Computed values

Task: estimate the r2SCAN result for intermetallic Rh<sub>3</sub>IrZn<sub>4</sub> [P4/mmm, tetragonal].
Answer: (ρλ)_max (worst transport axis) 10.1 ×10⁻¹⁶ Ω m²

Q: What does r2SCAN give for intermetallic IrPdAl<sub>4</sub> [C2/m, monoclinic]?
A: The (ρλ)_max (worst transport axis) is 30.7 ×10⁻¹⁶ Ω m².

Task: estimate the r2SCAN result for PdAg2 [I4/mmm].
Answer: (ρλ)_max (worst transport axis) 11.3 ×10⁻¹⁶ Ω m²

Task: estimate the r2SCAN+rVV10 result for As2 Ba4 P1 [I-42d, tetragonal].
Answer: (ρλ)_max (worst transport axis) 48.1 ×10⁻¹⁶ Ω m² and spin polarization P of the electric current -12 %

Q: What does r2SCAN give for MgFeGa4 [Pmma]?
A: The (ρλ)_max (worst transport axis) is 52.5 ×10⁻¹⁶ Ω m².

Task: estimate the r2SCAN+rVV10 result for Ge1 La4 P1 Se2 [P2/m, monoclinic].
Answer: (ρλ)_max (worst transport axis) 31.5 ×10⁻¹⁶ Ω m²

Task: estimate the r2SCAN result for intermetallic Ag<sub>7</sub>Au<sub>5</sub> [C2/m, monoclinic].
Answer: (ρλ)_max (worst transport axis) 11.6 ×10⁻¹⁶ Ω m²

Task: estimate the r2SCAN result for the rhenium germanide Re<sub>3</sub>Ge<sub>7</sub> [Cmcm, orthorhombic].
Answer: (ρλ)_max (worst transport axis) 157 ×10⁻¹⁶ Ω m²

Q: What does r2SCAN give for the barium strontium germanide BaSrGe<sub>4</sub> [Immm, orthorhombic]?
A: The (ρλ)_max (worst transport axis) is 44.2 ×10⁻¹⁶ Ω m².

Q: What does r2SCAN give for intermetallic HfRh<sub>4</sub>Zn<sub>2</sub>Sn [P4/mmm, tetragonal]?
A: The (ρλ)_max (worst transport axis) is 32.6 ×10⁻¹⁶ Ω m².

Q: What does r2SCAN give for Ca2MgNi16 [R3m]?
A: The (ρλ)_max (worst transport axis) is 17.0 ×10⁻¹⁶ Ω m² and the spin polarization P of the electric current is 68 %.

Q: What does r2SCAN give for intermetallic TaNb<sub>4</sub>Al [C2/m, monoclinic]?
A: The (ρλ)_max (worst transport axis) is 20.5 ×10⁻¹⁶ Ω m².

Q: What does r2SCAN give for ScHfFe2Al4 [Pm]?
A: The (ρλ)_max (worst transport axis) is 46.7 ×10⁻¹⁶ Ω m².

Q: What does r2SCAN give for the tantalum antimonide Ta<sub>5</sub>Sb [Cmmm, orthorhombic]?
A: The (ρλ)_max (worst transport axis) is 19.6 ×10⁻¹⁶ Ω m².

Q: What does r2SCAN give for Sr2Au6GaSi [R-3m]?
A: The (ρλ)_max (worst transport axis) is 25.9 ×10⁻¹⁶ Ω m².

Q: What does r2SCAN+rVV10 give for Ag1 Se3 Te1 [C2/m, monoclinic]?
A: The (ρλ)_max (worst transport axis) is 648 ×10⁻¹⁶ Ω m².